compound	space group	method	remark	alloy formation enthalpy from the R3m parent compounds Sc2SeS and Y2SeS [meV per atom]
monoclinic YScSeS	Cm	LDA	doubtful: it includes the strain energy of another functional's geometry	21.48
monoclinic YSc5Se3S3	Cm	AM05	doubtful: it includes the strain energy of another functional's geometry	17.68